{"formula": "monoclinic hafnium(IV) oxide", "sg": "No. 14", "case": "W_{Hf}, charge 0, spin 1, about C1 symmetry, nucleus: Hf with 7 O at 2.04 to 2.25 Å, 3.4 Å from the atom with the most spin", "xc": "HSE", "remark": "hardly checked against measurements for such a metal; the isotropic part lacks core polarization", "smallest-magnitude principal value of the ¹⁷⁷Hf hyperfine tensor [MHz]": 5.65, "¹⁷⁷Hf HFC principal value Aii (second largest in magnitude) [MHz]": 5.97, "principal component of A(¹⁷⁷Hf) with the largest absolute value [MHz]": 6.48}